Simulation summary

The reaction O-H* + TiI4 → O-TiI3* + HI on methylated amorphous SiO2 as a model for SiOCH, with 2.8 Si–CH3 nm⁻² and 1.4 OH nm⁻² (in-plane cell area 1.45 nm²) was studied in HSE06-D3(BJ)//r2SCAN+rVV10 (remark: r2SCAN+rVV10 missed its lab check on barriers; one patch of a glass that a learned potential made; the slab may have a lower form), where its reaction barrier from the adsorbed state equals 0.54 eV and its transition-state level, with the zero of energy at the separated reactants equals -0.38 eV.

Within r2SCAN+rVV10, the reaction H* + H* → H2(g) (recombinative desorption) at the two atoms of one dimer (Si-H and Si-H) on otherwise clean Si(001)-2×1 (2.36 nm² cell) (remark: this method missed its lab check on barriers) is found to have an activation energy Ea of 2.47 eV and a reverse reaction barrier relative to the adsorbed product state of 0.44 eV.